## In₃Zn₃La₃EuCa₂ (space group No. 44)
PET-OMat-S (machine-learned potential) results
VRH shear modulus G: 19.64 GPa
isotropic Young's modulus in the Voigt–Reuss–Hill (VRH) scheme: 50.40 GPa
maximum phonon frequency at Γ (simulation cell): 157.9 1/cm
CaLaZnIn–EuLaZnIn mixing energy (F-43m endmembers as reference): 3.724 meV atom⁻¹
VRH Poisson's ratio: 0.283
speed of sound (longitudinal, polycrystalline): 3.360 km/s

## TiZr₃Mg₂O₁₀ (space group No. 8)
rigid-ion Morse (force field) results
VRH shear modulus G: 71.38 GPa
isotropic Young's modulus in the Voigt–Reuss–Hill (VRH) scheme: 186.6 GPa
maximum phonon frequency at Γ (simulation cell): 950.8 1/cm
MgTi₂O₅–MgZr₂O₅ mixing energy (Cmcm endmembers as reference): 18.90 meV atom⁻¹
VRH Poisson's ratio: 0.307
speed of sound (longitudinal, polycrystalline): 7.868 km/s

## Hg₂Cd₂Se₃S (space group No. 5)
PBEsol results
VRH shear modulus G: 15.15 GPa
isotropic Young's modulus in the Voigt–Reuss–Hill (VRH) scheme: 41.54 GPa
maximum phonon frequency at Γ (simulation cell): 263.3 1/cm
CdHgSe₂–CdHgS₂ mixing energy (I-42d endmembers as reference): 2.504 meV atom⁻¹
VRH Poisson's ratio: 0.371
speed of sound (longitudinal, polycrystalline): 3.314 km/s

## SnAs₄Se₇ (space group No. 164)
rVV10 results
VRH shear modulus G: 26.75 GPa
isotropic Young's modulus in the Voigt–Reuss–Hill (VRH) scheme: 66.70 GPa
elastic constant C11: 98.53 GPa
elastic constant C12: 27.30 GPa
elastic constant C13: 27.90 GPa
elastic constant C33: 51.06 GPa

## Al₂GaBAs₄ (space group No. 160)
PET-OMat-S (machine-learned potential) results
VRH shear modulus G: 42.74 GPa
isotropic Young's modulus in the Voigt–Reuss–Hill (VRH) scheme: 106.9 GPa
elastic constant C11: 128.1 GPa
elastic constant C12: 43.17 GPa
elastic constant C13: 35.92 GPa
elastic constant C33: 159.8 GPa

## Pt₃Mg₂As (space group No. 166)
SevenNet-0 (machine-learned potential) results
VRH shear modulus G: 20.58 GPa
isotropic Young's modulus in the Voigt–Reuss–Hill (VRH) scheme: 58.75 GPa
elastic constant C11: 171.5 GPa
elastic constant C12: 114.9 GPa
elastic constant C13: 106.1 GPa
elastic constant C33: 221.1 GPa

## RhZr₂Mg (space group No. 99)
PET-OMAD-S (machine-learned potential) results
VRH shear modulus G: 46.39 GPa
isotropic Young's modulus in the Voigt–Reuss–Hill (VRH) scheme: 118.5 GPa
elastic constant C11: 155.3 GPa
elastic constant C12: 72.84 GPa
elastic constant C13: 62.14 GPa
elastic constant C33: 109.5 GPa

## Te₄Sb₃AsCl₄ (space group No. 8)
PET-MAD-S 1.6+D3(BJ) (machine-learned potential) results
VRH shear modulus G: 6.22 GPa
isotropic Young's modulus in the Voigt–Reuss–Hill (VRH) scheme: 16.46 GPa
VRH Poisson's ratio: 0.322

## YZrCu2Ga2 (space group P-6m2)
PET-MAD-S 1.6 (machine-learned potential) results
VRH shear modulus G: 58.48 GPa
isotropic Young's modulus in the Voigt–Reuss–Hill (VRH) scheme: 145.3 GPa
elastic constant C11: 185.2 GPa
elastic constant C12: 66.31 GPa
elastic constant C13: 55.02 GPa
elastic constant C33: 135.7 GPa

## Mg4Zn2S4TeSe (space group Cm)
PET-OMAD-S+D3(BJ) (machine-learned potential) results
VRH shear modulus G: 17.94 GPa
isotropic Young's modulus in the Voigt–Reuss–Hill (VRH) scheme: 48.88 GPa
maximum phonon frequency at Γ (simulation cell): 369.7 1/cm
Mg₂ZnS₂Se–Mg₂ZnS₂Te mixing energy (Cmc21 endmembers as reference): 3.989 meV atom⁻¹
VRH Poisson's ratio: 0.362
speed of sound (longitudinal, polycrystalline): 4.922 km/s

## Zn₃CdSeTeS₂ (space group No. 25)
PET-OMat-S (machine-learned potential) results
VRH shear modulus G: 24.22 GPa
isotropic Young's modulus in the Voigt–Reuss–Hill (VRH) scheme: 63.12 GPa
VRH Poisson's ratio: 0.303
speed of sound (longitudinal, polycrystalline): 4.195 km/s
vt (polycrystal): 2.231 km/s
elastic-constant Debye temperature TD: 254.8 K

## TiBe (space group No. 221)
PET-OMAD-S (machine-learned potential) results
VRH shear modulus G: 73.86 GPa
isotropic Young's modulus in the Voigt–Reuss–Hill (VRH) scheme: 185.7 GPa
elastic constant C11: 178.3 GPa
elastic constant C12: 102.3 GPa
elastic constant C44: 115.0 GPa
VRH Poisson's ratio: 0.257

## magnesium hexafluorostannate (MgSnF₆) (space group No. 225)
PBEsol results
VRH shear modulus G: 37.45 GPa
isotropic Young's modulus in the Voigt–Reuss–Hill (VRH) scheme: 96.58 GPa
elastic constant C11: 186.8 GPa
elastic constant C12: 21.17 GPa
elastic constant C44: 20.59 GPa

## Al₄GaAs₄Sb (space group No. 119)
PET-MAD-S 1.6 (machine-learned potential) results
VRH shear modulus G: 36.93 GPa
isotropic Young's modulus in the Voigt–Reuss–Hill (VRH) scheme: 92.74 GPa
elastic constant C11: 117.7 GPa
elastic constant C12: 24.83 GPa
elastic constant C13: 46.79 GPa
elastic constant C33: 96.82 GPa

## ZnCsRbO₂ (space group No. 107)
N12 results
VRH shear modulus G: 10.09 GPa
isotropic Young's modulus in the Voigt–Reuss–Hill (VRH) scheme: 26.37 GPa
elastic constant C11: 31.03 GPa
elastic constant C12: 12.80 GPa
elastic constant C13: 17.96 GPa

## Zr₄SeS (space group No. 187)
PET-MAD-S 1.6 (machine-learned potential) results
VRH shear modulus G: 44.71 GPa
isotropic Young's modulus in the Voigt–Reuss–Hill (VRH) scheme: 117.4 GPa
elastic constant C11: 136.5 GPa
elastic constant C12: 68.50 GPa
elastic constant C13: 89.14 GPa
elastic constant C33: 205.8 GPa

## Al₂GaScN₄ (space group No. 25)
PBEsol results
VRH shear modulus G: 78.57 GPa
isotropic Young's modulus in the Voigt–Reuss–Hill (VRH) scheme: 205.8 GPa
VRH Poisson's ratio: 0.310
speed of sound (longitudinal, polycrystalline): 8.414 km/s
vt (polycrystal): 4.417 km/s

## W₂SrBaO₈ (space group No. 82)
LDA results
VRH shear modulus G: 30.08 GPa
isotropic Young's modulus in the Voigt–Reuss–Hill (VRH) scheme: 79.99 GPa
maximum phonon frequency at Γ (simulation cell): 935.1 1/cm
BaWO₄–SrWO₄ mixing energy (I41/a endmembers as reference): 9.840 meV atom⁻¹
VRH Poisson's ratio: 0.330
speed of sound (longitudinal, polycrystalline): 4.199 km/s

## Zn₃Cd₂MgO₆ (space group No. 156)
MACE-MPA-0 (machine-learned potential) results
VRH shear modulus G: 29.01 GPa
isotropic Young's modulus in the Voigt–Reuss–Hill (VRH) scheme: 79.73 GPa
elastic constant C11: 153.3 GPa
elastic constant C12: 76.34 GPa
elastic constant C13: 73.49 GPa
elastic constant C33: 205.3 GPa

## TiHfS₄ (space group No. 74)
LDA results
VRH shear modulus G: 33.12 GPa
isotropic Young's modulus in the Voigt–Reuss–Hill (VRH) scheme: 82.48 GPa
VRH Poisson's ratio: 0.245
speed of sound (longitudinal, polycrystalline): 4.429 km/s
vt (polycrystal): 2.574 km/s
elastic-constant Debye temperature TD: 315.2 K

## CdPbBaO₂Br₂ (space group No. 8)
SevenNet-l3i5 (machine-learned potential) results
VRH shear modulus G: 12.82 GPa
isotropic Young's modulus in the Voigt–Reuss–Hill (VRH) scheme: 33.33 GPa
VRH Poisson's ratio: 0.300
speed of sound (longitudinal, polycrystalline): 2.760 km/s
vt (polycrystal): 1.474 km/s
elastic-constant Debye temperature TD: 165.3 K

## Hf₂SnSiO₈ (space group No. 71)
SevenNet-l3i5 (machine-learned potential) results
VRH shear modulus G: 97.98 GPa
isotropic Young's modulus in the Voigt–Reuss–Hill (VRH) scheme: 253.4 GPa
VRH Poisson's ratio: 0.293
speed of sound (longitudinal, polycrystalline): 6.627 km/s
vt (polycrystal): 3.584 km/s
elastic-constant Debye temperature TD: 528.2 K

## InRhHf₄ (space group No. 123)
PET-OMAD-S (machine-learned potential) results
VRH shear modulus G: 43.88 GPa
isotropic Young's modulus in the Voigt–Reuss–Hill (VRH) scheme: 116.8 GPa
elastic constant C11: 181.2 GPa
elastic constant C12: 77.02 GPa
elastic constant C13: 103.3 GPa
elastic constant C33: 119.3 GPa

## Ag₂AuPt (space group No. 187)
SevenNet-0 (machine-learned potential) results
VRH shear modulus G: 19.91 GPa
isotropic Young's modulus in the Voigt–Reuss–Hill (VRH) scheme: 56.90 GPa
elastic constant C11: 170.4 GPa
elastic constant C12: 130.2 GPa
elastic constant C13: 108.1 GPa
elastic constant C33: 167.8 GPa

## In2Al2PSb3 (space group R3m)
MACE-MPA-0 (machine-learned potential) results
VRH shear modulus G: 20.99 GPa
isotropic Young's modulus in the Voigt–Reuss–Hill (VRH) scheme: 55.08 GPa
elastic constant C11: 82.06 GPa
elastic constant C12: 34.57 GPa
elastic constant C13: 29.85 GPa
elastic constant C33: 86.81 GPa

## NaTlSe2 (space group P-6m2)
PBEsol results
VRH shear modulus G: 9.86 GPa
isotropic Young's modulus in the Voigt–Reuss–Hill (VRH) scheme: 26.44 GPa
elastic constant C11: 33.03 GPa
elastic constant C12: 20.81 GPa
elastic constant C13: 22.96 GPa
elastic constant C33: 59.83 GPa

## Ga₃IrCa (space group No. 107)
PET-OMat-S (machine-learned potential) results
VRH shear modulus G: 15.61 GPa
isotropic Young's modulus in the Voigt–Reuss–Hill (VRH) scheme: 43.23 GPa
elastic constant C11: 73.22 GPa
elastic constant C12: 45.00 GPa
elastic constant C13: 63.01 GPa
elastic constant C33: 105.9 GPa

## PtTiZr (space group No. 129)
EAM (force field) results
VRH shear modulus G: 28.12 GPa
isotropic Young's modulus in the Voigt–Reuss–Hill (VRH) scheme: 78.88 GPa
elastic constant C11: 150.9 GPa
elastic constant C12: 137.1 GPa
elastic constant C13: 129.3 GPa
elastic constant C33: 134.6 GPa

## CaSr₂BaSe₄ (space group No. 65)
PET-OMat-S+D3(BJ) (machine-learned potential) results
VRH shear modulus G: 27.80 GPa
isotropic Young's modulus in the Voigt–Reuss–Hill (VRH) scheme: 69.25 GPa
maximum phonon frequency at Γ (simulation cell): 198.9 1/cm
Ba₃CaSe₄–Sr₃CaSe₄ mixing energy (Cmmm endmembers as reference): -3.309 meV atom⁻¹
VRH Poisson's ratio: 0.246
speed of sound (longitudinal, polycrystalline): 4.240 km/s

## AuCs₃Cl₂ (space group No. 139)
PET-MAD-S 1.6+D3(BJ) (machine-learned potential) results
VRH shear modulus G: 7.06 GPa
isotropic Young's modulus in the Voigt–Reuss–Hill (VRH) scheme: 18.21 GPa
elastic constant C11: 24.06 GPa
elastic constant C12: 16.72 GPa
elastic constant C13: 3.09 GPa
elastic constant C33: 36.51 GPa

## Pd8SiGe3 (space group I4mm)
PET-OMat-S (machine-learned potential) results
VRH shear modulus G: 30.82 GPa
isotropic Young's modulus in the Voigt–Reuss–Hill (VRH) scheme: 86.46 GPa
maximum phonon frequency at Γ (simulation cell): 366.9 1/cm
Pd₂Si–Pd₂Ge mixing energy (P4/nmm endmembers as reference): 2.096 meV atom⁻¹
VRH Poisson's ratio: 0.403
speed of sound (longitudinal, polycrystalline): 4.412 km/s

## RbCsNa2SeS (space group Imm2)
MACE-MPA-0 (machine-learned potential) results
VRH shear modulus G: 11.04 GPa
isotropic Young's modulus in the Voigt–Reuss–Hill (VRH) scheme: 28.28 GPa
VRH Poisson's ratio: 0.281
speed of sound (longitudinal, polycrystalline): 3.321 km/s
vt (polycrystal): 1.834 km/s
elastic-constant Debye temperature TD: 192.3 K